Calculated properties

We ran r2SCAN ΔSCF on HSE06 geometries on a Hf atom (bonded to 6 O at 2.02 to 2.16 Å; 2.3 Å from the defect's centre; 6.5 Å into the orthorhombic Hf0.5Zr0.5O2 from the interface) at an O vacancy (charge +2; 5.9 Å into the orthorhombic Hf0.5Zr0.5O2 from the interface) in a stack of o-Hf0.5Zr0.5O2(100) on a-SiO2 (remark: atoms' shifts narrowly missed their lab check; one small model of the interface; the alloy is an ordered stand-in; the frozen core made Hf's shifts 21% too large in test molecules) and found that its change in the same atom's Hf 4f binding energy on introducing the defect is 0.28 eV.
When the ligand transfer F* + SiHCl(CH3)2 → H* + SiFCl(CH3)2, which hands H to a top Al atom (originally bonded to 4 F and 2 O) on a-AlOF (1.39 nm² cell) is calculated with r2SCAN+rVV10 (remark: not checked against measurements; includes a rearrangement after desorption; one site of one small amorphous model; the starting site has a lower form), the energy of the desorbed gaseous product relative to its adsorbed state is -0.08 eV.
We ran r2SCAN meta-GGA on an O atom (bonded to 1 In, 2 Ga and 1 Zn; 3.32 Å from the defect) at interstitial H (charge +1; as a hydroxyl; nearest metals Ga at 2.5 Å, In at 2.7 Å, Ga at 2.9 Å, In at 3.1 Å and Zn at 3.1 Å) in InGaZnO4 (amorphous, quench rate = 3 K/ps) (remark: such values missed their lab check; a learned potential made the glass) and found that its ¹⁷O C_Q is -1.94 MHz and its electric-field-gradient (EFG) asymmetry η is 0.47.
We ran TASK on r2SCAN geometries on rutile GeO2 (P42/mnm) with Ta on 2.08% of the Ge sites (7.5×10²⁰ cm⁻³) (periodic array of neutral dopants, at the undoped r2SCAN lattice, no spin-orbit coupling) (remark: not checked against measurements) and found that its calculated centroid of the majority-spin Ta d-derived in-gap level, measured from the valence band maximum is 3.39 eV, its calculated bottom of the majority-spin Ta d level in the gap, above the valence band edge is 3.38 eV, its calculated E_top(Ta d, majority spin, in gap) − E_VBM is 3.39 eV, its occupation of the Ta d level in the gap, majority spin is 96 % and its share on Ta of the majority-spin Ta d level in the gap is 77 %.
When the Ge-vacancy pair (Ge_Al–V_N) in aluminium nitride (AlN) (charge -3, spin 1/2, about Cs symmetry, nucleus: Al with 4 N at 1.81 to 1.94 Å, 3.27 Å from the atom with the most spin, mean of 2 alike) is calculated with HSE06 hybrid DFT (remark: the isotropic part lacks core polarization), the principal ²⁷Al hyperfine coupling of smallest magnitude is -4.07 MHz, the intermediate-magnitude principal value of the ²⁷Al hyperfine tensor is -4.56 MHz and the largest-magnitude principal value of the ²⁷Al hyperfine tensor is -4.90 MHz.
We ran DFT-LDA on rock salt Zn0.67Mg0.33O with In on 12.5% of the cation sites and compensating vacancies on 6.25% of the cation sites (stress-free, one quasi-random Zn23Mg16In6O48 cell) (remark: the same calculation in HSE06 missed its lab check) and found that its calculated band gap (counting any defect levels) is 1.50 eV.
When one impact of a neutral 50 eV Ar atom on amorphous SiO2 with 1.4 free OH groups per nm² (incident along the normal, aimed at a point 0.1 Å from the highest Si atom, on a line that passes 1.28 Å from O at the top and 1.96 Å from H 0.1 Å above the top, slab at 0 K, at the moment of the greatest force on the projectile) is calculated with RPBE on r2SCAN geometries (remark: not checked against measurements; one trajectory, not a mean; a learned potential made the glass), the potential energy V (zero for the slab at rest with the projectile far away) is 24.65 eV.
When V_O with 2 N substituting for 2 adjacent O, near the amorphous SiO2/amorphous InGaZnO4 interface (0.3 Å into the amorphous SiO2 from interface 1) is calculated with TASK (remark: one site in one model; involves a charge at which two N have bonded as N2 or its anion; the defect moves or rebonds away from this site; includes a wider rearrangement of the stack; an unsure charge correction; the same calculation in HSE06 missed its lab check), the Et − Ev (+6/+4), a-InGaZnO4 is 0.32 eV and the Et − Ev (+4/0), a-InGaZnO4 is 1.02 eV.
When the gas-phase reaction HfI4 + cyclo[OSiH2OSiH2OSiH2OSiH2] → Hf(OSiH2OSiH2OSiH2OSiH2I)I3 (second reactant: a molecular model of a siloxane ring of four Si; surface modeled: silica) is calculated with r2SCAN-D4//ωB97X-D3(BJ) (remark: not checked against measurements; the new group bends back onto the metal, which a surface may not allow), the enthalpy of reaction at 298 K is -8.1 kJ/mol.
When the reaction CH3O* → CH3* + O* on Al-terminated Ni2Al3(10-11) is calculated with harmonic transition-state theory on rev-vdW-DF2 (remark: this method missed its lab check on barriers), the log₁₀ of the forward rate constant kf (s⁻¹) at 200 °C is -2.2, the log₁₀ of the forward rate constant kf (s⁻¹) at 300 °C is 0.7, the log₁₀ of the forward rate constant kf (s⁻¹) at 400 °C is 2.7 and the log10 kb (s⁻¹ per site, unit coverages) at 300 °C is -13.9.
We ran r2SCAN+rVV10 on ZrO2 in space group Pca2₁ (No. 29) ((101) film at +3% biaxial strain) and found that its mean bond length of zirconium atoms is 2.156 Å.
When the aqueous SiH(OH)2-SiH3 + H3O⁺ reaction (acid hydrolysis of the Si–Si bond in a cluster model of silicon) (3 further explicit waters, etchant at 1 mol/L, an alternative to the lowest path found, associative path) is calculated with DLPNO-CCSD(T)/CBS//B3LYP-D4 plus ωB97M-V/SMD solvation (remark: this method missed its lab check; probably too high, as the hydronium must stay beside the bond), the activation free energy at 25 °C (largest rise from the reactants or any earlier minimum) is 162.3 kJ/mol.
We ran r2SCAN+rVV10 on a shorted capacitor of monoclinic (P21/c) Hf0.5Zr0.5O2 (001) between N-ended TiN(111) electrodes (8 cation planes thick, ordered alloy, clamped to the polar phase's lattice, twofold axis a along the polar phase's long axis, rock-salt TiN strained to fit the film, abrupt single-domain model, planes counted from an interface, mean of both sides) (remark: not checked against measurements; an electrode reconstructed) and found that its mean net Bader charge on the cations of cation layer 1 is 2.60 e, its mean net Bader charge on the cations of cation layer 2 is 2.65 e, its mean net Bader charge on the cations of cation layer 3 is 2.66 e and its mean net Bader charge on the cations of cation layer 4 is 2.66 e.
When an O monovacancy (V_O) in magnesium monoxide (MgO) (net spin 0 μB at charge +2 and 1 μB at charge +1) is calculated with HISS (remark: such values missed their lab check), the vertical PL energy, conduction band electron captured by the defect at q = +2 is 3.26 eV, the vertical excitation energy from the defect level to the CBM, initial charge state +1 is 5.93 eV, the vertical optical emission energy, defect to valence band, charge +1 before capture is 1.88 eV and the vertical photoionization energy for hole emission from charge state +2 is 4.55 eV.
We ran r2SCAN meta-GGA on an O atom (bonded to 2 In and 1 Ga; 3.13 Å from the defect) at interstitial H (charge -1; as H on metal; nearest metals In at 1.8 Å, Ga at 2.4 Å, Ga at 2.9 Å, In at 2.9 Å and Zn at 3.0 Å) in amorphous In-Ga-Zn oxide (In:Ga:Zn = 3:2:1) (remark: not checked against measurements; a learned potential made the glass; usually not the lowest form at this charge; without the cell's charged background, about 0.2 eV higher per unit of positive charge; with the core hole its sign may differ) and found that its initial-state O 1s binding energy relative to the average for oxygen in the defect-free film is -0.82 eV and its initial-state contribution to the O 1s binding energy shift, referenced to the same atom with no defect present is -0.07 eV.
When a 2-atom Mg cluster on TiN(111) capped by 1 ML O occupying the N sites of the following layer (lowest form found, unreacted with the surface) is calculated with DFT (PBEsol) (remark: the same calculation in r2SCAN+rVV10 missed its lab check; an idealized termination), the Eb = [n E_adatom/slab − E_cluster/slab − (n − 1) E_slab]/n is -0.26 eV, the binding energy of one atom to the rest of the adsorbed cluster, relative to an isolated adatom (positive if bound) is -0.52 eV, the E_f/atom, referenced to the bulk metal is -0.65 eV and the mean adsorption energy per atom relative to free atoms (positive = exothermic) is 2.37 eV.
We ran r2SCAN meta-GGA on an O atom (bonded to 3 Ga at 1.82 to 1.92 Å) (the lower in coupling of 2 such) in amorphous Ga-Zn oxide (Ga:Zn = 5:1) (defect-free, quenched sample 4) (remark: such values missed their lab check; a learned potential made the glass) and found that its ¹⁷O C_Q is 5.16 MHz and its electric-field-gradient (EFG) asymmetry η is 0.40.
We ran r2SCAN on HSE06 geometries on F on O's site next to N on O's site in HfSiO4 (I41/amd) (charge -1, spin 1/2, about Cs symmetry, nucleus: N with 1 Si at 1.63 Å and 2 Hf at 2.06 to 2.08 Å, part of the defect, 1.63 Å from the atom with the most spin) (remark: this charge is never the stable one; in a test radical the isotropic part was over 25% off the all-electron value) and found that its isotropic ¹⁴N hfcc is 22.5 MHz and its dipolar hyperfine coupling T of ¹⁴N (A∥ = A_iso + 2T) is 3.82 MHz.
We ran PBEsol on r2SCAN+rVV10 geometries on an anatase TiO2 supercell of 16 formula units with 1 Gd and 1 Ta substituting for Ti (lowest arrangement found, stress-free, space group P1, the ideal anatase cell's axes a ≤ b) (remark: not checked against measurements) and found that its average titanium Born charge along a is 6.26 e, its average Born effective charge of Ti along the b axis is 6.32 e, its mean Born effective charge Z*cc of Ti is 5.47 e, its average gadolinium Born charge along a is 4.40 e, its average Born effective charge of Gd along the b axis is 4.39 e and its mean Born effective charge Z*cc of Gd is 4.27 e.
We ran r2SCAN+rVV10 on antipolar orthorhombic (Pbca) ZrO2 doped with 12.5 cat.% Ti (clamped to the polar phase's (111) plane at +2% biaxial strain, in its own lowest orientation, one quasi-random Zr28Ti4O64 cell) and found that its effective coordination number of Ti is 6.2, its mean bond length of titanium atoms is 2.049 Å, its effective coordination number of Zr is 6.8, its mean bond length of zirconium atoms is 2.159 Å, its effective coordination number of O is 3.4 and its mean bond length of oxygen atoms is 2.140 Å.
When the P-H pair (P_Si–H_i) in zircon (ZrSiO4) (charge -1, spin 1/2, about C1 symmetry, nucleus: O with 1 Si at 1.61 Å and 2 Zr at 2.19 to 2.20 Å, 2.2 Å from the atom with the most spin) is calculated with r2SCAN on HSE06 geometries (remark: this charge is never the stable one; in a test radical the isotropic part was over 25% off the all-electron value), the isotropic part of the ¹⁷O hyperfine tensor is 1.58 MHz and the ¹⁷O anisotropic HFCC A_aniso (A∥ = A_iso + 2A_aniso) is -1.23 MHz.
When SiI3OCH3* ⟶ SiI2OCH3* + I* on the Si-terminated ZrSi2(021) surface (c < a < b) is calculated with r2SCAN+rVV10//rev-vdW-DF2 (remark: the same calculation in rev-vdW-DF2 missed its lab check), the forward activation barrier from the adsorbed reactant is 0.15 eV and the ETS − E(gas-phase reactant) is -0.66 eV.
When W_i in amorphous HfO2 (mean over cells' lowest sites) is calculated with r2SCAN meta-GGA (remark: not checked against measurements; a learned potential made the glass), the (6+/5+) charge transition level above the VBM is 1.83 eV, the (5+/4+) charge transition level above the VBM is 2.38 eV, the (4+/2+) charge transition level above the VBM is 2.76 eV and the (2+/0) charge transition level above the VBM is 3.16 eV.
We ran HISS on H_i in the interfacial region of HfSiO4 on Si(001) (0.1 Å into the Si from interface 2, the lower (001) face of Si against HfSiO4, bonded to 1 O at charge +1, bonded to 1 Si at charge -1) (remark: one site in one model; its rebonding leaves an atom further out short of a bond; the same calculation in HSE06 missed its lab check) and found that its defect effective U parameter centered on charge state 0 is -0.35 eV.